Simulation summary

Crystal & Symmetry & System & Functional & Remark & Result \\
\hline
3C-SiC & F-43m & Mg on Si's site, net spin 3 μB at charge +1 and 2 μB at charge 0 & r²SCAN & - & configuration coordinate displacement ΔQ for the +1/0 transition 0.64 amu^½ Å; largest single-atom relaxation between charge states +1 and 0 0.05 angstrom \\
bixbyite In2O3 & Ia-3 & Se on O's site, net spin 1 μB at charge +3 and 0 μB at charge +2, in a metastable form at charge +2 & HSE & it has rearranged away from the named sites; one charge is never the lowest (negative U) & configuration coordinate displacement ΔQ for the +3/+2 transition 5.75 amu^½ Å; largest single-atom relaxation between charge states +3 and +2 0.38 angstrom \\